According to PET-OMAD-S (machine-learned potential), CdHgZnTe<sub>3</sub> (space group P3m1) has a volume of 32 Å³/atom.